DFT results

We ran r2SCAN+rVV10 on As2 Ge1 Sn1 [Cm] (remark: doubtful: it includes the strain energy of another functional's geometry) and found that its GeAs–SnAs mixing energy (C2/m endmembers as reference) is 16.35 meV atom⁻¹. We ran MS1 on As6 Ge1 Sn5 [Cm] (remark: doubtful: it includes the strain energy of another functional's geometry) and found that its GeAs–SnAs mixing energy (C2/m endmembers as reference) is 8.743 meV atom⁻¹.